DFT results

At the PET-MAD-S 1.6 (machine-learned potential) level, neutral antisite Si on the Ge sublattice (SiGe) in GeSi7 (Pmma, No. 51) (supercell size: 32 atoms, chemical potential limit: Si-rich) shows a ΔEf of 0.00 eV.
At the HSE06 level, a neutral B interstitial in BaCa4Zn (P4/mmm) (24-atom cell, from the pure elements) (remark: doubtful: it includes the strain energy of another functional's geometry) shows a ΔEf of 1.17 eV.
At the HSE06 level, neutral antisite Cu on the Zn sublattice (CuZn) in Cu2ZnGaTe4 (I-42m, No. 121) (32-atom supercell, elemental reference states) (remark: doubtful: it includes the strain energy of another functional's geometry) shows a ΔEf of 1.09 eV.
According to PBEsol, a neutral S-site vacancy (VS) (site 2 of 3) in WSn3S4Se4 (Cm, No. 8) (24-atom supercell, elemental reference states) has a ΔEf of 1.60 eV.
At the SevenNet-0 (machine-learned potential) level, a neutral Co-on-Sc antisite in Sc2Co3Si (P63/mmc) (36-atom cell, from the pure elements) shows a ΔEf of 1.58 eV.
According to r2SCAN+SOC, a neutral Al-on-Hf antisite (14-fold site) in Hf3Ru4Al (R-3m) (32-atom cell, from the pure elements) (remark: doubtful: it includes the strain energy of another functional's geometry) has a ΔEf of 0.66 eV.
According to r2SCAN, a neutral As interstitial (As_i) in InGa3N2As2 (Pm, No. 6) (32-atom supercell, elemental reference states) has a ΔEf of 1.56 eV.
According to MACE-MPA-0 (machine-learned potential), a neutral Nb-site vacancy (VNb) (site 7 of 7) in Nb13Rh3 (Amm2, No. 38) (supercell size: 32 atoms, chemical potential limit: Nb-rich) has a ΔEf of 2.75 eV.
According to HSE06, a neutral interstitial F atom (F_i) in MgZn2Te3 (I-4m2, No. 119) (30-atom supercell, elemental reference states) (remark: doubtful: it includes the strain energy of another functional's geometry) has a ΔEf of -2.40 eV.
According to r2SCAN, a neutral Au vacancy (8-fold site) in Au4In2Sb (P21/m) (28-atom cell, from the pure elements) has a ΔEf of 0.53 eV.
At the SOGGA11 level, neutral antisite vanadium on the Fe sublattice in VFe2Pt9 (P4/mmm, No. 123) (48-atom supercell, elemental reference states) (remark: doubtful: it includes the strain energy of another functional's geometry) shows a ΔEf of -1.19 eV.
At the r2SCAN level, neutral antisite Fe on the Mg sublattice (FeMg) in MgFe2 (P63/mmc, No. 194) (supercell size: 36 atoms, chemical potential limit: Mg-rich) shows a ΔEf of 0.16 eV.
At the vdW-DF3-opt2 level, a neutral Ga interstitial in GaAl5N4P2 (P3m1) (36-atom cell, from the pure elements) (remark: doubtful: it includes the strain energy of another functional's geometry) shows a ΔEf of 3.50 eV.
According to MACE-MPA-0 (machine-learned potential), a neutral Mo vacancy in TiMoGe4 (C2/m) (36-atom cell, from the pure elements) has a ΔEf of 1.70 eV.
According to PET-OMAD-S (machine-learned potential), a neutral Cu-site vacancy (VCu) (6-fold site) in CaCu7O12 (Im-3, No. 204) (40-atom supercell, elemental reference states) has a ΔEf of 4.18 eV.
According to optPBE-vdW, a neutral Zr interstitial in Zr4CO (Pnc2) (24-atom cell, from the pure elements) (remark: doubtful: it includes the strain energy of another functional's geometry) has a ΔEf of 5.09 eV.
According to r2SCAN, neutral antisite Mn on the Al sublattice (MnAl) (next to 9 Al and 2 Co) in MnCoAl12 (Amm2, No. 38) (42-atom supercell, elemental reference states) (remark: doubtful) has a ΔEf of -0.46 eV.
According to r2SCAN, a neutral Au-site vacancy (VAu) in Ba3Au (Cmcm, No. 63) (supercell size: 24 atoms, chemical potential limit: Au-rich) has a ΔEf of 1.74 eV.
According to HSE06, a neutral Ga-site vacancy (VGa) (site 1 of 4) in Ga4Al2N5P (Cm, No. 8) (36-atom supercell, elemental reference states) (remark: doubtful: it includes the strain energy of another functional's geometry) has a ΔEf of 6.27 eV.
At the PET-MAD-S 1.6 (machine-learned potential) level, neutral antisite Al on the Ti sublattice (AlTi) (site 3 of 5) in Ti5NbAl2C4 (P3m1, No. 156) (48-atom supercell, elemental reference states) shows a ΔEf of 1.61 eV.
At the r2SCAN+SOC level, a neutral Tl-site vacancy (VTl) in TlPdF3 (Pm-3m, No. 221) (40-atom supercell, elemental reference states) shows a ΔEf of 1.60 eV.
At the PBEsol level, a neutral N-site vacancy (VN) (next to 3 Mo and 3 W) in Ta2W2MoN5 (P-6m2, No. 187) (40-atom supercell, elemental reference states) shows a ΔEf of 0.50 eV.
According to HSE06, a neutral Sr vacancy (3-fold site) in Sr5BiAs2 (I4/mcm) (32-atom cell, from the pure elements) (remark: doubtful: it includes the strain energy of another functional's geometry) has a ΔEf of 1.68 eV.
At the PET-OMAD-S (machine-learned potential) level, a neutral Pt-site vacancy (VPt) in PtPd (P-6m2, No. 187) (supercell size: 36 atoms, chemical potential limit: Pt-rich) shows a ΔEf of 1.56 eV.